[HSE06 hybrid DFT] diamond (C), Hf_C, in its lowest form at each charge: change in charged-state formation energy at EF = VBM, q = -1, hydrostatic ΔV/V = -1.5% = 728 meV, change in charged-state formation energy at EF = VBM, q = -1, hydrostatic ΔV/V = +1.5% = -714 meV, formation energy relative to the unstrained crystal at -2% biaxial strain in the (001) plane, most stable orientation, defect charge -1, Fermi energy at the valence band edge = 1346 meV, formation energy relative to the unstrained crystal at +2% biaxial strain in the (001) plane, most stable orientation, defect charge -1, Fermi energy at the valence band edge = -2104 meV, formation energy at -1% strain under [110] uniaxial stress relative to the unstrained crystal, charge state -1, energetically most favourable orientation, Fermi level at the valence band maximum = 297 meV, formation energy at +1% strain under [110] uniaxial stress relative to the unstrained crystal, charge state -1, energetically most favourable orientation, Fermi level at the valence band maximum = -524 meV
[HSE06 hybrid DFT] wurtzite AlN (P63mc), Ca on Al's site next to Ca on Al's site, in its lowest form at each charge (remark: not checked against measurements): change in charged-state formation energy at EF = VBM, q = -1, hydrostatic ΔV/V = -1.5% = 494 meV, change in charged-state formation energy at EF = VBM, q = -1, hydrostatic ΔV/V = +1.5% = -487 meV, formation enthalpy change of the defect in charge state -1 with -2% equibiaxial strain in the (001) plane, Fermi energy at the valence-band edge = 1351 meV, formation enthalpy change of the defect in charge state -1 with +2% equibiaxial strain in the (001) plane, Fermi energy at the valence-band edge = -1439 meV, formation energy at -1% strain under [100] uniaxial stress relative to the unstrained crystal, charge state -1, energetically most favourable orientation, Fermi level at the valence band maximum = 240 meV, formation energy at +1% strain under [100] uniaxial stress relative to the unstrained crystal, charge state -1, energetically most favourable orientation, Fermi level at the valence band maximum = -267 meV
[HSE06 hybrid DFT] cubic Y2O3 (Ia-3), Ca on Y's site next to Zr on Y's site, in its lowest form at each charge (remark: the supercell may bias an open shell's anisotropy; not checked against measurements): change in charged-state formation energy at EF = VBM, q = -1, hydrostatic ΔV/V = -1.5% = -36 meV, change in charged-state formation energy at EF = VBM, q = -1, hydrostatic ΔV/V = +1.5% = 32 meV, formation energy relative to the unstrained crystal at -2% biaxial strain in the (001) plane, most stable orientation, defect charge -1, Fermi energy at the valence band edge = -108 meV, formation energy relative to the unstrained crystal at +2% biaxial strain in the (001) plane, most stable orientation, defect charge -1, Fermi energy at the valence band edge = -37 meV, formation energy at -1% strain under [110] uniaxial stress relative to the unstrained crystal, charge state -1, energetically most favourable orientation, Fermi level at the valence band maximum = -36 meV, formation energy at +1% strain under [110] uniaxial stress relative to the unstrained crystal, charge state -1, energetically most favourable orientation, Fermi level at the valence band maximum = -20 meV
[HSE06 hybrid DFT] HfZrO4 (Pc), Mg_Hf–W_Hf complex, an ordered alloy, in its lowest form at each charge (remark: not checked against measurements): ΔEf (q = 0) at a hydrostatic volume change ΔV/V0 = -1.5% = -76 meV, ΔEf (q = 0) at a hydrostatic volume change ΔV/V0 = +1.5% = 47 meV, change in defect formation energy at -2% biaxial strain in the (001) plane for charge state 0 = -205 meV, formation energy relative to the unstrained crystal at -1% strain under [100] uniaxial stress, defect charge 0 = -10 meV, formation energy relative to the unstrained crystal at +1% strain under [100] uniaxial stress, defect charge 0 = -10 meV
[HSE06 hybrid DFT] α-Al2O3, Ge_Al–N_O complex, in its lowest form at each charge (remark: the pair may not be bound; not checked against measurements): change in charged-state formation energy at EF = VBM, q = -2, hydrostatic ΔV/V = -1.5% = 396 meV, change in charged-state formation energy at EF = VBM, q = -2, hydrostatic ΔV/V = +1.5% = -392 meV, formation enthalpy change of the defect in charge state -2 with -2% equibiaxial strain in the (001) plane, Fermi energy at the valence-band edge = 934 meV, formation enthalpy change of the defect in charge state -2 with +2% equibiaxial strain in the (001) plane, Fermi energy at the valence-band edge = -1344 meV, formation energy at -1% strain under [100] uniaxial stress relative to the unstrained crystal, charge state -2, energetically most favourable orientation, Fermi level at the valence band maximum = 138 meV, formation energy at +1% strain under [100] uniaxial stress relative to the unstrained crystal, charge state -2, energetically most favourable orientation, Fermi level at the valence band maximum = -258 meV
[HSE06 hybrid DFT] sinoite (Si2N2O), B_Si–C_N complex, in its lowest form at each charge (remark: the pair may not be bound; not checked against measurements): change in charged-state formation energy at EF = VBM, q = -2, hydrostatic ΔV/V = -1.5% = 30 meV, change in charged-state formation energy at EF = VBM, q = -2, hydrostatic ΔV/V = +1.5% = -13 meV, formation enthalpy change of the defect in charge state -2 with -2% equibiaxial strain in the (001) plane, Fermi energy at the valence-band edge = 115 meV, formation enthalpy change of the defect in charge state -2 with +2% equibiaxial strain in the (001) plane, Fermi energy at the valence-band edge = 12 meV, change in defect formation energy at -1% strain under uniaxial stress along [100], charge state -2, Fermi level at the VBM = 18 meV, change in defect formation energy at +1% strain under uniaxial stress along [100], charge state -2, Fermi level at the VBM = -22 meV
[HSE06 hybrid DFT] cubic BN, Be_B–Mg_B complex, in its lowest form at each charge (remark: the pair may not be bound; not checked against measurements): change in charged-state formation energy at EF = VBM, q = -2, hydrostatic ΔV/V = -1.5% = 507 meV, change in charged-state formation energy at EF = VBM, q = -2, hydrostatic ΔV/V = +1.5% = -501 meV, formation energy relative to the unstrained crystal at -2% biaxial strain in the (001) plane, most stable orientation, defect charge -2, Fermi energy at the valence band edge = 743 meV, formation energy relative to the unstrained crystal at +2% biaxial strain in the (001) plane, most stable orientation, defect charge -2, Fermi energy at the valence band edge = -1468 meV, formation energy at -1% strain under [110] uniaxial stress relative to the unstrained crystal, charge state -2, energetically most favourable orientation, Fermi level at the valence band maximum = 114 meV, formation energy at +1% strain under [110] uniaxial stress relative to the unstrained crystal, charge state -2, energetically most favourable orientation, Fermi level at the valence band maximum = -381 meV
[HSE06 hybrid DFT] GaAs, As_Ga–B_Ga complex, in its lowest form at each charge: change in charged-state formation energy at EF = VBM, q = +2, hydrostatic ΔV/V = -1.5% = -110 meV, change in charged-state formation energy at EF = VBM, q = +2, hydrostatic ΔV/V = +1.5% = 104 meV, formation energy relative to the unstrained crystal at -2% biaxial strain in the (001) plane, most stable orientation, defect charge +2, Fermi energy at the valence band edge = -22 meV, formation energy relative to the unstrained crystal at +2% biaxial strain in the (001) plane, most stable orientation, defect charge +2, Fermi energy at the valence band edge = 426 meV, formation energy at -1% strain under [110] uniaxial stress relative to the unstrained crystal, charge state +2, energetically most favourable orientation, Fermi level at the valence band maximum = 74 meV, formation energy at +1% strain under [110] uniaxial stress relative to the unstrained crystal, charge state +2, energetically most favourable orientation, Fermi level at the valence band maximum = 104 meV